Calculated properties

| formula | case | theory | remark | -1/-2 CTL referenced to the 4H-SiC VBM [eV] | -2/-3 CTL referenced to the 4H-SiC VBM [eV] |
|---|---|---|---|---|---|
| Si vacancy with N in place of C beside it near the interface of SiO2 on the polar faces of 4H-SiC | interface 1 (SiO2 on the silicon face, (0001), of 4H-SiC), 3.2 Å into the 4H-SiC | r2SCAN | one site in one model; the same calculation in HSE06 missed its lab check | 1.75 | 2.42 |